DFT results

At the RPA@PBEsol on r2SCAN+rVV10 geometries level, a parallel bilayer of boron phosphide on WS2 midway between AbA Bc and AbA Ca stacking (anion positions in capital letters, lowest plane first, strained to remove the lattice mismatch) (remark: not checked against measurements; sensitive to the layer spacing, which this method didn't relax) shows an energy relative to AbA Bc stacking of 22.67 meV per unit cell. At the r2SCAN+rVV10 level, a parallel bilayer of boron phosphide on MoS2 midway between AbA Bc and AbA Ca stacking (anion positions in capital letters, lowest plane first, strained to remove the lattice mismatch) (remark: not checked against measurements) shows an energy relative to AbA Bc stacking of 23.97 meV per unit cell, a vertical distance between the nearest atomic planes of adjacent layers of 3.528 angstrom and an electrostatic potential jump from the vacuum below to the vacuum above of 176.6 mV.